First-principles data

According to r2SCAN, tetragonal Be2CuRh(111) in P4/mmm, #123 has a surface energy of 2.16 J/m2.
According to RPBE, tetragonal Co4Fe3Ge(112) in P4/mmm, #123 has an adsorption energy of whole N2 in RPBE of -0.10 eV.
According to the study of adsorption in BEEF-vdW (on RPBE's structures), AlC2Ta3 MAX phase(10-10) has a spread of the adsorption energy of CO over BEEF-vdW's ensemble of 0.11 eV.
At the r²SCAN+rVV10 level, orthorhombic Bi2Cs3In2(001) in Immm, #71 shows a surface energy of 0.17 J/m2.